First-principles data

Crystal  Symmetry  Case  Functional  Remark  Result
a-HfO$_{2}$ on a-Al$_{2}$O$_{3}$  -  Hf atom (bonded to 5 O at 2.02 to 2.34 Å and 1 Hf at 3.43 Å; 1.9 Å from the defect's centre; 2.2 Å into the amorphous HfO2 from the interface) at an O vacancy (charge 0; 3.1 Å into the amorphous HfO2 from the interface) in a stack  HSE06 ΔSCF  atoms' shifts narrowly missed their lab check; one small model of the interface; the frozen core made Hf's shifts 21% too large in test molecules  Hf 4f core-level shift with respect to the mean binding energy in the interior of a-HfO$_{2}$ without the defect -0.07 eV
HfZrO4  Pc  interstitial H, polar orthorhombic phase, Hf and Zr in alternate (001) planes, charge +1, atom: Hf with 7 O at 2.08 to 2.19 Å and 1 H at 2.46 Å, 2.5 Å from the defect  PBEsol ΔSCF on r2SCAN geometries  such values missed their lab check, which had only other elements; the frozen core may make Hf's shifts 10 to 20% too large  E$_{B}$(Hf 4f) − E$_{B}$(Hf 4f, perfect crystal) 0.23 eV
amorphous HfO2 between TiN(001) electrodes with 5.2 more O per nm²  -  Hf atom (bonded to 6 O at 2.06 to 2.33 Å and 1 N at 2.44 Å; 3.4 Å from the defect's centre; 3.4 Å into the amorphous HfO2 from the electrode's outer plane) at C on O's site (in the electrode's outer plane) in a stack  PBEsol ΔSCF on r2SCAN geometries  atoms' shifts narrowly missed their lab check; one small model of the interface; the stack has a lower, rebuilt form; includes a wider rearrangement of the stack; atoms move off their sites; the frozen core made Hf's shifts 21% too large in test molecules  Hf 4f binding energy shift with respect to the same atom without the defect -0.08 eV; initial-state contribution to the Hf 4f core-level shift relative to the same atom without the defect -0.02 eV; contribution of final-state screening to the hafnium 4f XPS shift compared with the same atom without the defect -0.06 eV
m-HfO$_{2}$(001) on a-SiO$_{2}$  -  Hf atom (bonded to 6 O at 2.04 to 2.30 Å and 1 H at 2.07 Å; bonded to the added H; 1.4 Å into the monoclinic HfO2 from the interface) at an O vacancy with added 2 H (charge +2; 0.9 Å into the monoclinic HfO2 from the interface) in a stack  HSE06 ΔSCF  atoms' shifts narrowly missed their lab check; one small model of the interface; the frozen core made Hf's shifts 21% too large in test molecules  Hf 4f core-level shift (CLS) referenced to the mean binding energy within the m-HfO$_{2}$ in the absence of the defect 1.50 eV